Computed values

DFT (r2SCAN) gives TaPdZn2 (P4/mmm, #123) a mean Bader basin volume (Ta) of 16.9 Å³, a mean Bader basin volume (Pd) of 16.6 Å³ and a mean Bader basin volume (Zn) of 12.9 Å³.

r2SCAN+rVV10 gives Fr4RbBr5 (Immm, #71) a field gradient Vzz (Rb) of -1.89 ×10²¹ V/m², a field gradient's asymmetry (Rb) of 0.79, a quadrupole coupling size (Rb) of 6.09 MHz and a highest NQR line (Rb) of 3.35 MHz.

DFT (r2SCAN) predicts that Ca2PdAu (Fm-3m, #225) has a states at Fermi level with spin-orbit coupling of 0.54 per eV per atom.

DFT (r2SCAN) gives PuZn2 (Fd-3m, #227) a plasma frequency of 2.43 eV, a rms Fermi velocity of 2.40 ×10⁵ m/s and a resistivity times mean free path of 23.6 ×10⁻¹⁶ Ω m².

DFT (r2SCAN) predicts that Ag2SnF8 (C2/m, #12) has a volume of 14 Å³ per atom.

r2SCAN+U predicts that InCrO4 (Cmcm, #63) has an electron mass (along a) of 3.0 m_e, an electron mass (along b) of 6.4 m_e and an electron mass (along c) of 19 m_e.

DFT (r2SCAN) gives Ba2Zn2O2TeSe (P3m1, #156) a gap slope with pressure of 45.2 meV/GPa, a theoretical gap slope with log volume of -2.28 eV, a theoretical least direct gap slope with log volume of -2.28 eV and a hydrostatic bulk modulus of 50.4 GPa.

DFT (r2SCAN) predicts that Sr3Mg9Zn2 (Immm, #71) has a volume of 28 Å³ per atom.